Computed values

PbB4O7 in Pmn21; revPBE; heat of formation -2.07 eV/atom; vs measured: formation enthalpy = -2858 kJ/mol (298 K)